Computed values

SrInAlGe2 [P3m1], Ga substituting for Al, 1 in 9
functional: rev-vdW-DF2
remark: doubtful: it includes the strain energy of another functional's geometry
substitution energy E_sub: 0.18 eV

ordered Sn₀.₅Ge₀.₅Se₂ [C2/c, monoclinic], 2D sheet, 2-layer stack
functional: DFT-LDA
computed band-gap energy: 0.18 eV

Sr₉In₃O₂ [P-3m1, trigonal]
functional: vdW-DF3-opt1
D(E) averaged from about 0.4 eV below to about 0.4 eV above EF: 0.823 states/eV per atom

La₂ScTe₂S₂ [I4/mmm, tetragonal], (100) slab, 7.2 Å thin film
functional: HSE06 hybrid DFT
remark: doubtful: it includes the strain energy of another functional's geometry
specific surface energy: 0.51 J/m²

ZrNbW2N4 [P-6m2]
functional: MACE-MPA-0 (machine-learned potential)
remark: doubtful: it relaxed to a cell whose proportions differ from the given one's by over 8%
G_Hill: 76.98 GPa
VRH-averaged elastic modulus E: 208.8 GPa
elastic stiffness constant C11: 328.4 GPa
elastic stiffness constant C12: 205.8 GPa
elastic stiffness constant C13: 201.3 GPa
elastic stiffness constant C33: 304.4 GPa

Hf₂Pt₂AlSb [I-42d, tetragonal]
functional: HLE16
harmonic average of the effective mass of holes over crystal directions: 0.844 m0

SrPd₂Bi [R-3m, rhombohedral], substitutional P on the Bi site (P_Bi), 1 in every 8 substituted
functional: HSE12
remark: doubtful
D(E) averaged from about 0.4 eV below to about 0.4 eV above EF: 0.326 states/eV per atom

BaPd₆Sb₄ [P-6m2, hexagonal], neutral Sb-on-Pd antisite (Sb_Pd) (11-fold site), 33-atom supercell, referenced to the pure elements
functional: PET-OMAD-S (machine-learned potential)
formation energy: 1.71 eV

SrCaLaFe3O9 [P3m1]
functional: HSE06 hybrid DFT
computed band-gap energy: 0.00 eV

Y₂PdGa₇ [P-4m2, tetragonal], substitutional Cd on the Ga site (Cd_Ga) (site 2 of 5), 1 in every 28 substituted
functional: MACE-MPA-0 (machine-learned potential)
substitution energy E_sub: 0.16 eV

MgRh₄In₃ [I4/mmm, tetragonal], neutral missing Rh atom (V_Rh), 32-atom supercell, referenced to the pure elements
functional: DFT (PBEsol)
formation energy: 1.04 eV

Cu3Au-type MgPt₃
functional: HSE06 hybrid DFT
D(E) averaged from about 0.4 eV below to about 0.4 eV above EF: 0.627 states/eV per atom

Na₄GaI₅ [C2/m, monoclinic], (100) slab, 6.6 Å thin film
functional: DFT (PBEsol)
specific surface energy: 0.31 J/m²

Sc2SbTe [R-3m], (11-20) surface, 4.1 Å film
functional: r2SCAN meta-GGA
average nearest-neighbour interatomic distance: 2.800 Å
distance between the top and bottom atomic planes of the slab: 2.738 Å
shortest interatomic contact: 2.794 Å

Sr₂BiSbO₆ [R3, rhombohedral]
functional: DFT (PBEsol)
volume: 15.5 Å³/atom

Pt₂CuGa [I4/mmm, tetragonal], neutral missing Ga atom (V_Ga), 32-atom supercell, referenced to the pure elements
functional: r2SCAN+SOC
formation energy: 2.46 eV

Sr₄Pd₈InGa₃ [Fmm2, orthorhombic]
functional: PET-OMat-S (machine-learned potential)
K0: 49 GPa

CsNaHgTe2 [I-4m2], (100) surface, 9.5 Å film
functional: r2SCAN meta-GGA
computed band-gap energy: 0.90 eV

ordered Nb₂Se₁.₅S₁.₅ [Pm, monoclinic]
functional: DFT (PBEsol)
volume: 18.5 Å³/atom

CaZn₄Si₃ [P4/mmm, tetragonal], neutral native Ca interstitial (Caᵢ), 32-atom supercell, referenced to the pure elements
functional: BEEF-vdW
remark: doubtful: it includes the strain energy of another functional's geometry
formation energy: 1.33 eV

CrCo₅ [Pm, monoclinic]
functional: DFT (PBEsol)
remark: doubtful: it relaxed to a cell whose proportions differ from the given one's by over 8%
net spin moment: 0.75 Bohr magnetons per atom

Sc3Ru2Co [P4/mmm]
functional: MACE-MPA-0 (machine-learned potential)
volume: 16.2 Å³/atom

SrPdP [P-6m2, hexagonal], neutral native Pd interstitial (Pdᵢ), 24-atom supercell, referenced to the pure elements
functional: DFT (PBEsol)
formation energy: 0.74 eV

NbMoS₄ [Cm, monoclinic], 2D sheet, 1L
functional: r2SCAN+rVV10
remark: doubtful: it includes the strain energy of another functional's geometry
formation enthalpy: -1.06 eV per atom